| Formula | Case | Functional | Remark | Result |
|---|---|---|---|---|
| aqueous W-O scission with the HF/H₃O⁺ pair as the etchant (WO₂(OH)-OWO₂OH cluster for WO₃) | 3 additional explicit water molecules, 1 M preassociated etchant, incoming ligand binds to the metal first | r2SCAN-D4/SMD//B3LYP-D4 | this method missed its lab check; includes the metal's uptake of water; the metal may hold too few waters; forms with a further bridge, which can be much lower, were left out | relative Gibbs energy of the post-reaction complex (25 °C, separated reactants as zero) -26.7 kJ mol⁻¹ |
| Al(C₂H₅)₃I* + TiI₃* ⟶ Al(C₂H₅)₂I* + Ti(C₂H₅)I₃* step at the Al-terminated γ-TiAl (110) slab | - | RPBE//rev-vdW-DF2 | may include the slab's own magnetism; the program warned about an electronic state; only an estimate, as no saddle converged | activation energy relative to the separately adsorbed reactants 0.62 eV |
| MoO₂F₂(g) + 3 H₂(g) → Mo(s) + 2 H₂O(g) + 2 HF(g) | - | optB88-vdW//rev-vdW-DF2 | this method missed its lab check, putting depositions too far uphill | electronic energy change of the reaction, ΔE 0.78 eV; thermodynamic driving force as ΔG of reaction at 200 °C, each gas at 1 bar 1.12 eV; thermodynamic driving force as ΔG of reaction at 300 °C, each gas at 1 bar 1.08 eV; thermodynamic driving force as ΔG of reaction at 400 °C, each gas at 1 bar 1.06 eV |
| W-doped SnO₂ (P42/mnm, 6.25% of Sn sites substituted, 1.7×10²¹ cm⁻³) | neutral dopants arranged periodically, fixed undoped r2SCAN cell, without spin-orbit interaction | HSE06 on r2SCAN geometries | not checked against measurements; dopant states pin the Fermi level, so the carrier count is an estimate | energy shift upon doping of the lowest majority-spin level of the split conduction band minimum -0.319 eV; lowest majority-spin CBM sublevel spectral weight 8 %; ΔE on doping (2nd-lowest sublevel of the split CB edge, majority spin) 0.209 eV; spectral weight of the second-lowest level into which the conduction band edge splits (majority spin) 88 % |